Calculated properties

1. LiMgBN2 in I-4m2: r²SCAN enthalpy of formation -1.08 eV/atom
2. ScCu2Al in Fm-3m: AM05 enthalpy of formation -0.42 eV/atom
3. KNaRu2O6 in C2/c: HSE06 (remark: not the ground state; doubtful: it includes the strain energy of another functional's geometry) enthalpy of formation -1.21 eV/atom
4. Pt4B in R-3m: PBEsol enthalpy of formation -0.14 eV/atom
5. CeYRh2P2 in Pc: SOGGA (remark: doubtful: it includes the strain energy of another functional's geometry) enthalpy of formation -1.26 eV/atom
6. Sc2SbAsS6 in Pm: HSE06+D3(BJ) enthalpy of formation -1.28 eV/atom
7. Ga2SiSe in I-42d: PET-OMat-S (machine-learned potential) enthalpy of formation -0.25 eV/atom
8. YCuSe2 in P3m1: PBEsol enthalpy of formation -1.24 eV/atom
9. Ge5Sb3 in Pm-3m: r2SCAN+SOC enthalpy of formation 0.28 eV/atom
10. TiMo2 in P-3m1: r²SCAN enthalpy of formation -0.13 eV/atom
11. Rb2CaSn in Cmcm: LAK (remark: doubtful: it includes the strain energy of another functional's geometry) enthalpy of formation -0.10 eV/atom
12. Sc4SbP2S in Cmmm: LAK (remark: doubtful: it includes the strain energy of another functional's geometry) enthalpy of formation -1.49 eV/atom